First-principles data

## non-crystalline Al2O3 carrying 7.2 fluorine atoms per nm² of surface, surface F atom (bonded to Al; accepting an H bond from S; 0.3 Å above the adsorbate-free surface's top heavy atom) beside intact adsorbed H2S, areal coverage of 0.90 per square nanometer
r2SCAN ΔSCF on r2SCAN+rVV10 geometries results
remark: its lab check passed, but had no case like this; one small patch, and a learned potential made the glass; the surface is metastable, as it has a lower form; a bond of the surface opens
F 1s core-electron binding energy (CEBE) from the adsorbate-free substrate's vacuum level on a scale anchored to one measured line: 691.37 eV